crystal; symmetry; system; method; calculated minimum vertical band gap [eV]
rhombohedral LuAlB2O6; #148; +0.8% biaxial strain parallel to (0001); r²SCAN+D4; 6.470